DFT results

According to GGA-PBEsol, the (110) facet of CaLa4Ag5 (space group P4/mmm) (thickness t = 7.8 Å) has a DOS within ~0.2 eV of EF of 1.113 states/eV per atom.

At the HSE level, Li substituting for Sb in rhombohedral Sb (space group R-3m) (1 in 32) shows a DOS within ~0.4 eV of EF of 0.204 states/eV per atom.

At the r²SCAN level, a vanadium-on-titanium substitution (12-fold site) in TiW (space group R3) (1 out of 16) shows an energy of substitution of 0.11 eV.

At the HSE level, a neutral zinc vacancy in CoPd6Zn (space group P4/mmm) (supercell size: 32 atoms) shows a maximum local spin moment of 2.615 μB.